Compound & Symmetry & Case & Functional & Remark & E$_{surf}$ [J m⁻²] \\
\hline
(101)-oriented Zn$_2$CuY$_3$ surface & #123 & film thickness 6.6 Å & r2SCAN meta-GGA & - & 1.33 \\
(11$\bar{2}$0)-oriented BiGa$_4$In surface & #191 & film thickness 4.7 Å & GGA-PBEsol & - & 0.50 \\
(100)-oriented NiCoSi$_2$ surface & #4 & film thickness 8.8 Å & PET-OMat-S (machine-learned potential) & - & 1.77 \\
(001)-oriented SnZnCa surface & #62 & film thickness 7.9 Å & MACE-MPA-0 (machine-learned potential) & - & 0.80 \\
(11$\bar{2}$0)-oriented Y$_2$MgGeO$_6$ surface & #148 & film thickness 8.1 Å & HISS & doubtful: it includes the strain energy of another functional's geometry & 1.25 \\
(100)-oriented In$_5$Hf$_2$ surface & #127 & film thickness 10.2 Å & r2SCAN meta-GGA & - & 1.24 \\
U2Ru2Sn & P4/mbm & (100) surface, 11.2 Å film & r²SCAN+SOC & doubtful: it includes the strain energy of another functional's geometry & 1.75 \\
(111)-oriented Al$_2$Ti$_6$C surface & #225 & film thickness 4.7 Å & HSE06 hybrid DFT & doubtful: it includes the strain energy of another functional's geometry & 1.87 \\
(010)-oriented AlNiPt$_2$Co$_2$ surface & #12 & film thickness 5.5 Å & MACE-MPA-0 (machine-learned potential) & - & 1.93 \\
(110)-oriented InPt$_2$Sc surface & #123 & film thickness 21.9 Å & r²SCAN+SOC & - & 0.91 \\
(100)-oriented InAu$_3$Sb$_2$ surface & #139 & film thickness 7.9 Å & PET-MAD-S 1.6 (machine-learned potential) & - & 0.57 \\
(110)-oriented PtSr$_2$H$_6$ surface & #64 & film thickness 10.2 Å & GGA-PBEsol & - & 0.68 \\